Formula, Symmetry, Case, Theory, Mean outward shift of the defect site's first shell of neighbours [Å], Largest shift of a host atom [Å]
Sr2Ca2Zn3, R-3m, "neutral vacant zinc site (Va_Zn) (11-fold site), 28-atom host supercell", r²SCAN, 0.025, 0.126
Sr2H3B5O11, C2, "neutral B vacancy (site 3 of 3), 42-atom cell", HSE06, -0.087, 0.541
ScHf2Mn9, C2/m, "neutral antisite manganese on the hafnium sublattice (Mn_Hf), 36-atom host supercell", r²SCAN, -0.017, 0.063
Mg3Pb5S8, Amm2, "neutral vacant lead site (Va_Pb) (site 2 of 4), 32-atom host supercell", r²SCAN, 0.068, 0.221